According to r2SCAN, CoCrGe2O8H2 (P1) has a density of 5.59 g/cc, an E_compound − E_competing phases of 48 meV atom⁻¹ and an atomization energy per atom of 4.74 eV atom⁻¹.
According to r2SCAN, Ni2CeAs2 (P4/nmm) has a largest site-resolved magnetic moment of 0.87 Bohr magnetons, a Js of 0.00 T, a magnitude of the spin polarization at the Fermi level of 0.0 % and an energetic preference for ferromagnetism over the lowest-lying alternative ordering of -5 meV per magnetic atom.
At the PBE level, Pd11Fe4Ce (C2/m) shows a volume of 15.4 A^3/atom.
At the r2SCAN level, CuGd11SiS15 (P1) (remark: the magnetic order is undecided) shows a largest site-resolved magnetic moment of 7.00 Bohr magnetons, a Js of 0.14 T and an energetic preference for ferromagnetism over the lowest-lying alternative ordering of -4 meV per magnetic atom.
At the r2SCAN level, SrHgPb (P63mc) shows a density of 8.99 g/cc, an E_compound − E_competing phases of -41 meV atom⁻¹, an atomization energy per atom of 2.28 eV atom⁻¹ and a N(EF) of 0.12 per eV per atom.
According to r2SCAN+D3, Sc2ZnSeS3 (R-3m) has a volume of 21.0 A^3/atom.
According to r2SCAN, SrZnBi2 (I4/mmm) has a density of 7.90 g/cc, an E_compound − E_competing phases of 13 meV atom⁻¹, an atomization energy per atom of 2.49 eV atom⁻¹ and a N(EF) of 0.16 per eV per atom.
At the r2SCAN level, Mn2YPbO6 (Pmc2_1) shows a volume of 11.3 A^3/atom.
According to r2SCAN+rVV10, CaKF3 (R3c) has a volume of 16.4 A^3/atom.
According to r2SCAN, NpGeSi (Cc) has a total magnetic moment per atom of 0.00 Bohr magnetons per atom.
According to r2SCAN+rVV10, antifluorite Sr2Si has a density of 3.08 g/cc, an E_compound − E_competing phases of 19 meV atom⁻¹ and an atomization energy per atom of 3.36 eV atom⁻¹.
At the PBE level, Zr5AlSn3 (P63/mcm) shows a density of 7.14 g/cc, an E_compound − E_competing phases of -35 meV atom⁻¹, an atomization energy per atom of 5.48 eV atom⁻¹ and a N(EF) of 0.69 per eV per atom.
At the r2SCAN level, Cs2NaLiSe4 (I-42m) shows a density of 3.64 g/cc, an E_compound − E_competing phases of 124 meV atom⁻¹ and an atomization energy per atom of 2.77 eV atom⁻¹.
According to HSE06, CaZn(CO3)2 (R32) has a ΔHf of -1.89 eV atom⁻¹.
At the r2SCAN+U level, FeCuCl6 (P2/m) shows a ΔHf of -0.78 eV atom⁻¹.
According to r2SCAN, CsSn6 (Fm-3) has a total magnetic moment per atom of 0.00 Bohr magnetons per atom.